{"compound": "amorphous InGaZnO4", "system": "O atom (bonded to 1 In and 2 Ga at 1.81 to 2.18 Å), melt-quench model no. 3, without defects", "method": "r2SCAN", "remark": "such values missed their lab check; a learned potential made the glass", "nuclear quadrupole coupling constant C_Q of ¹⁷O [MHz]": 5.51, "asymmetry parameter η of the electric field gradient tensor": 0.73}